Compound & Symmetry & System & Functional & Remark & Result \\
\hline
MnP-type IrSi & - & - & DFT (r2SCAN) & without LO-TO splitting & highest zone-center phonon 434 cm⁻¹ \\
Hf$_{3}$Ni & No. 194 & at p = 5 GPa & DFT (PBE) & - & density of states within about 0.2 eV of the Fermi level 1.067 states/eV per atom \\
MoGeSi & No. 107 & - & DFT (PBE) & - & density 7.522 g/cm³; mean distance to the nearest neighbour 2.638 Å; lattice constant a 3.277 Å; lattice constant c 8.083 Å; mean distance from the Mo site to its 10 nearest neighbours 2.678 Å \\
Cs$_{2}$SnI$_{6}$ double perovskite & - & - & PBEsol+D3(BJ) & - & computed smallest direct gap 0.198 eV \\